Calculated properties

A neutral P vacancy (site 2 of 2) in Al5P3As2 (space group C2) (30-atom cell, from the pure elements) was studied in SevenNet-0 (machine-learned potential), where its defect formation energy equals 3.7 eV.
Within MS-B86bl, a neutral Ir vacancy in IrRh2Al3 (space group P4/mmm) (24-atom cell, from the pure elements) (remark: doubtful: it includes the strain energy of another functional's geometry) is found to have a defect formation energy of 2.1 eV.
Neutral antisite chromium on the scandium sublattice in Cr$_2$Sc$_2$CSi$_2$ (space group C2/m) (28-atom supercell, elemental reference states) was studied in PBEsol, where its defect formation energy equals 3.1 eV.
A neutral H vacancy in LiH2AsOF6 (space group Imma) (44-atom cell, from the pure elements) was studied in r2SCAN+rVV10, where its defect formation energy equals 3.3 eV.
A neutral silver vacancy (site 3 of 4) in SnAl$_2$Ag$_9$ (space group P4/mmm) (24-atom supercell, elemental reference states) was studied in r2SCAN-L (remark: doubtful: it includes the strain energy of another functional's geometry), where its defect formation energy equals 0.6 eV.
Within LDA, neutral antisite rhenium on the scandium sublattice (next to 12 Re, 1 Sc and 3 U) in Re$_8$USc$_3$ (space group P3m1) (36-atom supercell, elemental reference states) (remark: doubtful: it includes the strain energy of another functional's geometry) is found to have a defect formation energy of 2.2 eV.
A neutral native magnesium interstitial in CdMgS$_2$ (space group P3m1) (32-atom supercell, elemental reference states) was studied in PBEsol+D3(BJ), where its defect formation energy equals 1.3 eV.
The neutral carbon interstitial in Ru$_6$TaTi (space group P4/mmm) (32-atom supercell, elemental reference states) was studied in PET-OMat-S (machine-learned potential), where its defect formation energy equals -0.6 eV.